Calculated properties

SrMgF<sub>4</sub> in Cmc2<sub>1</sub> by DFT-r2SCAN -> energy of formation -4.02 eV per atom
LuPt<sub>2</sub>Si<sub>2</sub> in I4/mmm by DFT-r2SCAN -> energy of formation -1.02 eV per atom
NiIrZnGa in R3m by DFT-r2SCAN -> energy of formation -0.35 eV per atom
Ba<sub>2</sub>YGaPo<sub>5</sub> in Cmc2<sub>1</sub> by DFT-r2SCAN -> energy of formation -1.30 eV per atom
KMgCoH<sub>6</sub> in C2/m by DFT-PBE -> energy of formation -0.20 eV per atom
La2SeS2 in Pnma by DFT-HSE06 -> energy of formation -2.40 eV per atom
RbAgTiTe3 in P21/m by r2SCAN+rVV10 -> energy of formation -0.80 eV per atom
Fe<sub>3</sub>Cr<sub>3</sub>O<sub>8</sub> in R-3m by r2SCAN+U -> energy of formation -2.01 eV per atom
FeCoB in Ima2 by DFT-PBE -> energy of formation -0.29 eV per atom
YCoGeH<sub>2</sub> in P6<sub>3</sub>/mmc by DFT-r2SCAN -> energy of formation -0.56 eV per atom
Cs<sub>2</sub>SrSn<sub>4</sub> in P2<sub>1</sub>/m by DFT-r2SCAN -> energy of formation -0.49 eV per atom
TaNb<sub>2</sub>Sn in Ama2 by DFT-PBE -> energy of formation -0.13 eV per atom
Sr<sub>2</sub>PbZrO<sub>5</sub> in Ima2 by DFT-r2SCAN -> energy of formation -2.88 eV per atom
K<sub>2</sub>Os<sub>3</sub>O<sub>8</sub> in C2/m by DFT-r2SCAN -> energy of formation -1.30 eV per atom
Ag<sub>3</sub>CuF<sub>6</sub> in P-31c by r2SCAN+rVV10 -> energy of formation -1.42 eV per atom
shandite Rh<sub>3</sub>Tl<sub>2</sub>S<sub>2</sub> by DFT-r2SCAN -> energy of formation -0.41 eV per atom
NbTe2 in P2/m by r2SCAN+rVV10 -> energy of formation -0.52 eV per atom
Lu<sub>3</sub>AuO<sub>6</sub> in C2/m by DFT-r2SCAN -> energy of formation -2.96 eV per atom
ZnBe<sub>5</sub>N<sub>4</sub> in R3m by DFT-r2SCAN -> energy of formation -0.96 eV per atom
SrCaHf<sub>2</sub>O<sub>6</sub> in Pmc2<sub>1</sub> by DFT-r2SCAN -> energy of formation -3.64 eV per atom
CaZnSn in P-6m2 by DFT-r2SCAN -> energy of formation -0.54 eV per atom
FeF2 in C2/m by r2SCAN+U+rVV10 -> energy of formation -2.49 eV per atom [measured: FeF2 (P42/mnm): formation enthalpy -706 kJ/mol (298 K)]
Cu<sub>2</sub>MoO<sub>4</sub> in C2/c by r2SCAN+rVV10 -> energy of formation -1.41 eV per atom
AlTe in P6<sub>3</sub>/mmc by rev-vdW-DF2 -> energy of formation -0.38 eV per atom